First-principles data

Formula; Space group; System; Theory; Remark; Surface energy [J/m²]
Ag₂Ga₂TeSe₃; C2, #5; (30-1) surface; r²SCAN+rVV10; -; 0.49
SrCu₄Si₂; Cmmm, #65; (010) surface; r²SCAN; -; 0.97
Mg₃Ag; P6₃/mmc, #194; (10-10) surface; r²SCAN; -; 0.80
Ca₂Pd₃; Immm, #71; (112) surface; r²SCAN+rVV10; -; 1.14
Tl₃NbSe₄; I-43m, #217; (110) surface; r²SCAN+rVV10; -; 0.26
ordered Hf₁.₅Zr₀.₅C; R-3m, #166; (01-12) surface; r²SCAN; -; 1.92
Y₃Te₂Se₂; C2/m, #12; (201) surface; r²SCAN+rVV10; -; 0.64
Ru₅Rh₃; Pmm2, #25; (011) surface; r²SCAN+rVV10; -; 3.35
AgCdAlTe3; Cc; (101) surface; r²SCAN; -; 0.27
Mg₆Au; Cmcm, #63; (113) surface; r²SCAN; -; 0.85
Ba2YInTe5; Cmc21; (021) surface; r²SCAN; perhaps lowered by a distortion; 0.41
Mg₄In₃; Immm, #71; (001) surface; r²SCAN; -; 0.62